formula; case; functional; remark; result
β-Si3N4(0001) with 6.0 OH and 6.0 NH per nm², carrying the product of Ru(dmbd)(CO)3 → Ru(dmbd)(CO)2* + CO; reaction Ru(dmbd)(CO)2* + H2 → Ru(dmbd)(CO)2(H2) (which leaves the surface), 1.50 nm² cell; ωB97M-V//r²SCAN+rVV10; "not checked against measurements; the slab has a lower form"; "reaction energy from the separated reactants to the adsorbed products -0.31 eV; overall energy change of reaction from isolated reactants to isolated products 0.31 eV; desorption energy of the gaseous by-product 0.63 eV"
Ni(cyclo[C(CHCH3)CHCHCHCH])(EtCp) adsorbed on Ni-terminated δ-Ni2Si(100) (axes b < a < c); -; RPBE//rev-vdW-DF2; the same calculation in rev-vdW-DF2 missed its lab check; formation energy referenced to solid Ni and gas-phase CH4 and H2 15.60 eV
cubic diamond (carbon); Ga on a lattice site, charge -1, atom: C with 3 C at 1.50 Å and 1 Ga at 1.78 Å, 1.8 Å from the defect; HSE06 ΔSCF on r²SCAN geometries; such values missed their lab check; EB(C 1s) − EB(C 1s, perfect crystal) -2.87 eV
reactant-side complex (gas-phase protolysis, Nb(CH3)3Cl2 + HCl → Nb(CH3)2Cl3 + CH4); singlet; ωB97X-D3(BJ); -; "interatomic distance R(Nb-C) for the bond cleaved during the reaction 2.12 Å; Nb-C MBO (bond broken on reaction) 1.15; interatomic distance R(H-Cl) for the bond cleaved during the reaction 1.29 Å; H-Cl MBO (bond broken on reaction) 0.94; Nb–Cl distance (bond formed in the reaction) 4.03 Å; MBO of the Nb–Cl bond that forms in the reaction 0.05"
uncovered Pt(111) substrate; one impact of a neutral 6.8 eV Xe atom, incident at 30° from the normal, on a line that passes 1.11 Å from Pt at the top and 1.77 Å from Pt at the top, slab at 0 K, at the moment of the greatest force on the projectile; PBEsol on r²SCAN geometries; "not checked against measurements; one trajectory, not a mean"; potential energy change ΔE_pot from the resting slab and far-off projectile 3.21 eV
clean Mo(110) vs. amorphous SiO2 with 4.1 OH/nm²; "initial uptake of MoOCl4 after the inhibitor acetylacetone (enol) (100 Pa; a full layer wherever it stays), precursor at 10 Pa"; transition-state theory on r²SCAN+rVV10 (no better than guessing on published processes); "this method missed its lab check on sticking probabilities; first steps on ideal surfaces, not a film's selectivity; one patch of a glass that a learned potential made; the limits are for a further step that takes 1 s or no time; the slab has a lower form; this approach missed its lab check on selectivity; uptake on Mo(110) may be too high"; "lower bound on the base-10 logarithm of the uptake rate on Mo(110) relative to SiO2 at 400 °C -3.8; lower bound on the base-10 logarithm of the uptake rate on Mo(110) relative to SiO2 at 550 °C -5.5; upper limit of log10(R_Mo(110)/R_SiO2) for uptake at 400 °C 1.8; upper limit of log10(R_Mo(110)/R_SiO2) for uptake at 550 °C 2.3"
OH-terminated amorphous HfO2 (6.7 OH nm⁻²); reaction O-H* + AlMe2(OiPr) → O-AlMe2* + iPrOH (AlMe2(OiPr) = isopropoxodimethylaluminium), 1.19 nm² cell, gas at 10 Pa; transition-state theory on HSE06-D3(BJ)//r²SCAN+rVV10; "r2SCAN+rVV10 missed its lab check on sticking probabilities; one patch of a glass that a learned potential made"; log10 of the reaction probability at 250 °C 0.0
the gas-phase dissociative electron attachment e⁻ + AlH(OH2) → Al(OH2)⁻ (rearranged) + H; -; r²SCAN-D4//ωB97X-D3(BJ); "not checked against measurements; a structure keeps a stray imaginary mode"; thermodynamic threshold (T = 0 K) 0.14 eV
the gas-phase ion-pair formation e⁻ + GaMe2Cl → GaMe2⁺ + Cl⁻ + e⁻; -; r²SCAN-D4//ωB97X-D3(BJ); not checked against measurements; thermodynamic threshold (T = 0 K) 7.12 eV
cleavage of the Ti(OH)3–Cl bond in gas-phase TiCl(OH)3; -; ωB97M-V//ωB97X-D3(BJ); not checked against measurements; D_0 4.06 eV
W_Ta substitutional defect in amorphous Ta40W35Si25; mean over sites; r2SCAN; "not checked against measurements; a learned potential made the glass; only 2 sites gave a value; sites were chosen for an easy hop of the host's atom"; "impurity–vacancy binding energy with a neighboring V_Ta (positive values mean attraction) -0.22 eV; barrier to jump into a neighbouring Ta vacancy 1.07 eV; relative activation energy for vacancy hopping vs Ta (barrier difference less binding) 0.35 eV"
4H-silicon carbide; F substituting for C, on the quasi-cubic site of C, net spin 1 μB at charge 0 and 0 μB at charge -1, in a metastable form at charge -1; HSE06; such energies were too low in their lab check; "vertical photoionization energy for electron emission from charge state -1 0.54 eV; vertical emission energy for radiative capture of a hole by the defect in charge state -1 2.60 eV"